Computed values

| formula | case | theory | remark | base-10 logarithm of the unimolecular rate constant from the adsorbed state in s⁻¹ at 250 °C |
|---|---|---|---|---|
| amorphous SiO2 with 4.1×10¹⁴ OH/cm² | reaction O-[C3H9Si]* + RuCpEt(CO)2 → O-Ru(C5H5)(CO)2* + [C3H9Si]Et (RuCpEt(CO)2 = dicarbonyl(cyclopentadienyl)(ethyl)ruthenium) at a full inhibitor layer of (dimethylamino)trimethylsilane (bound by SiMe3(NMe2) + H* → SiC3H9* + C2H7N; 2.8 per nm²), 1.45 nm² cell, gas at 10 Pa | transition-state theory on HSE06-D3(BJ)//r2SCAN+rVV10 | not checked against measurements; from a constrained structure, not a true saddle; one patch of a glass that a learned potential made; the slab has a lower form; with estimated vibrations | -25.7 |